{"compound": "a shorted capacitor of wurtzite Al0.67Sc0.33N (0001) between Zr-ended ZrN(111) electrodes", "system": "8 cation planes thick, ordered alloy with zigzag chains of the rarer cation, rock-salt ZrN strained to fit the film, abrupt single-domain model", "method": "self-consistent HSE06 on r²SCAN+rVV10 geometries", "remark": "the same calculation in HSE06 missed its lab check; a hybrid is unreliable in the metal", "electron Schottky barrier height with polarization pointing away from the interface [eV]": 1.20, "electron Schottky barrier height with polarization pointing toward the interface [eV]": 0.58, "p-type Schottky barrier with polarisation pointing away from the interface [eV]": 2.91, "hole Schottky barrier height with polarization pointing toward the interface [eV]": 3.53}
{"compound": "gas-phase WO₂(OH)₂ fragmentation yielding WO₂(OH) and OH", "method": "B2GP-PLYP-D3(BJ)//ωB97X-D3(BJ)", "remark": "not checked against measurements", "0 K bond dissociation energy [eV]": 5.18}
{"compound": "Ir(MeCp)(cod)/purge/O₂/purge thermal ALD cycle for Ir growth on Ir(211)", "system": "doses: 10 Pa for 2 s then 100 Pa for 10 s, with 5 s purges, cod: 1,5-cyclooctadiene", "method": "a mean-field microkinetic model on rev-vdW-DF2 (worse than guessing on published processes)", "remark": "this model missed its lab check; every site acts as a step edge in the model; the precursor already loosens a ligand as it lands; the model has no sink for the precursor's carbon, so any that stays limits growth; self-limited growth", "net areal density of Ir atoms added per cycle at 200 °C [atoms/nm²]": 1.7, "net areal density of Ir atoms added per cycle at 300 °C [atoms/nm²]": 1.5}
{"compound": "metathesis reaction SiH(CH₃)₃ + AlCl₃ → SiHCl(CH₃)₂ + Al(CH₃)Cl₂ in the gas phase", "method": "r²SCAN-D4//ωB97X-D3(BJ)", "remark": "not checked against measurements", "enthalpy of activation at 298 K (singlet pathway, from separated reactants) [kJ mol⁻¹]": 101.4}
{"compound": "an O vacancy near the interface of amorphous Al2O3 on bixbyite In2O3(001)", "system": "1.1 Å into the amorphous Al2O3 from interface 2, total charge 0, reaction: the O vacancy + H2 → 2 H on its cations", "method": "r2SCAN", "remark": "one path at one site in one model; an end point may not be fully relaxed; may include a change elsewhere in the stack; not checked against measurements", "energy of the final state relative to the initial state [eV]": -1.26}
{"compound": "bulk InF3", "space_group": "R-3c", "system": "etch reaction InF3(s) + 3 HI(g) → InI3(g) + 3 HF(g)", "method": "RPBE//r²SCAN+rVV10", "remark": "only r2SCAN+rVV10 has a lab check's verdict", "ΔE_overall per atom removed [eV]": -0.73}
{"compound": "Hf", "space_group": "P63/mmc", "system": "Co migration by the vacancy mechanism, on Hf's site, paired with a vacancy of Hf", "method": "r2SCAN", "remark": "not checked against measurements", "solute–vacancy binding enthalpy at 0 K (positive when the pair is bound) [eV]": 0.14}
{"compound": "beta-Si₃N₄", "system": "silicon-site palladium (Pd_{Si})", "method": "r²SCAN with HSE06 band edges", "lowest stable charge state [e]": -4}
{"compound": "gaseous LuF3", "system": "name: lutetium trifluoride", "method": "binary-encounter-Bethe (BEB) theory on Hartree-Fock orbitals with an ωB97M-V threshold", "remark": "not checked against measurements; its ionization threshold is unsure; Hartree-Fock's electronic state may differ from DFT's", "total electron ionization cross section at 15 eV [Å²]": 0.0914, "total electron ionization cross section at 20 eV [Å²]": 0.958, "total electron ionization cross section at 30 eV [Å²]": 2.81, "total electron ionization cross section at 50 eV [Å²]": 4.91, "total electron ionization cross section at 70 eV [Å²]": 5.94, "total electron ionization cross section at 100 eV [Å²]": 6.52}
{"compound": "Al", "space_group": "Fm3̄m", "system": "N-S pair (interstitial N and S off-centre on a vacant Al site), 108-site supercell, pair separation 3.49 Å, 1 common host neighbor, N coordinated by 4 Al and S by 3 Al", "method": "RPBE on rescaled r²SCAN geometries", "remark": "not checked against measurements; takes r2SCAN's k-mesh correction, which is too large for this functional; may include binding to the vacancy beside S", "E_bind (> 0 attractive, < 0 repulsive) [eV]": 0.162}
{"compound": "interstitial H near the interface of SiO2 on Si(001)", "system": "7.1 Å into the Si from interface 1, bonded to 2 Si at charge +1, bonded to 1 Si at charge -1", "method": "HSE06", "remark": "one site in one model", "integrated spin density in charge state +1 [μB]": 0.00, "shortest bond length of the H atom, to Si, charge state +1 [angstrom]": 1.596, "atomic charge of H in the intrinsic atomic orbital basis, charge state +1 [e]": -0.13}
{"compound": "clean tungsten (110) surface", "system": "bis(cyclopentadienyl)dimethylhafnium adsorbed, 1.13 nm² surface unit cell", "method": "optB88-vdW//r²SCAN+rVV10", "remark": "not checked against measurements; the adsorbed molecule has a nearly broken bond", "molecular adsorption energy (negative if bound) [eV]": -3.35}
{"compound": "B2 PdIn", "method": "PBEsol + Boltzmann transport", "remark": "the same calculation in r2SCAN missed its lab check", "resistivity due to electron-phonon scattering at 295 K [μΩ·cm]": 12.1, "resistivity due to electron-phonon scattering at 373 K [μΩ·cm]": 15.3, "resistivity due to electron-phonon scattering at 673 K [μΩ·cm]": 27.4}
{"compound": "the gas-phase reaction ZnMe(iBu) → ZnHMe + Me2C=CH2", "method": "ωB97M-V//PBE0-D3(BJ)", "remark": "not checked against measurements", "H_TS − H_reactants at 298 K, single step [kJ mol⁻¹]": 177.0, "activation Gibbs energy ΔG‡ at 298 K and 1 bar for a single step [kJ mol⁻¹]": 180, "activation Gibbs energy ΔG‡ at 500 K and 1 bar for a single step [kJ mol⁻¹]": 181, "activation Gibbs energy ΔG‡ at 700 K and 1 bar for a single step [kJ mol⁻¹]": 182}
{"compound": "polar orthorhombic ZrO₂ (space group Pca2₁)", "system": "(111) film, -2% biaxial strain, lowest-barrier unconstrained switching path found, 32 f.u.", "method": "HSE06 on r²SCAN+rVV10 geometries", "remark": "not checked against measurements", "polarization switching barrier [meV per formula unit]": 28.8}
{"compound": "Si–Si bond rupture in aqueous medium with OH⁻ as the etching species (silicon represented by the cluster SiF₃–SiH₃)", "system": "1 M etchant, 3 more waters treated explicitly, associative channel, distinct from the lowest-lying path found", "method": "ωB97M-V/C-PCM//B3LYP-D4", "remark": "this method missed its lab check; rough, as a constrained structure stands in for a saddle", "free energy of activation ΔG_act (25 °C, max. rise from reactants or any prior minimum) [kJ mol⁻¹]": 73.4}